Compound & Case & Theory & Remark & Result \\
\hline
initially bare Au(100), after adsorbing 3.0 F per nm² & reaction HF(g) → F(surface) + 1/2 H2(g), 1.34 nm² cell & RPBE//r2SCAN+rVV10 & r2SCAN+rVV10 missed its lab check & cumulative average reaction energy up to this coverage, starting from zero 1.02 eV \\
gas-phase dissociative electron attachment e⁻ + IrCp(N2) → IrCp⁻ + N2 & - & CCSD(T)//ωB97X-D3(BJ) & not checked against measurements & thermochemical threshold Eth(0 K) 0.20 eV \\
gaseous ScEt2(NH2) & name: amidodiethylscandium & ωB97X-D3(BJ) & - & Sc partial atomic charge (Hirshfeld) 0.59 e; Hirshfeld charge per ethyl ligand -0.17 e; Hirshfeld charge on the NH2 ligand -0.26 e \\
amorphous In-Ga oxide (In:Ga = 2:1) & O atom (neighbours In at 2.07 Å (which has 5 O), In at 2.07 Å (5 O), In at 2.09 Å (6 O)), defect-free, quenched sample 6 & HSE06 ΔSCF on r2SCAN geometries & not checked against measurements; a learned potential made the glass & O 1s XPS binding energy shift vs. the mean over O atoms in the defect-free film -0.43 eV \\